Task: estimate the LDA result for Al2 In1 N4 Sc1 (No. 156) (under 6 GPa pressure).
Answer: computed energy band gap 1.69 eV

In experiments on SiC (phase not stated), the formation enthalpy is -62.76 kJ/mol (298 K).
Q: What does WC give for SiC (Cm) (remark: doubtful: it includes the strain energy of another functional's geometry)?
A: The E_form is 0.20 eV/atom.

Task: estimate the MACE-MPA-0 (machine-learned potential) result for PdTiSi2 (Pmn21).
Answer: bulk elastic modulus 118 GPa

Task: estimate the LDA result for Cd1 Si2 (No. 166).
Answer: E_form 0.26 eV/atom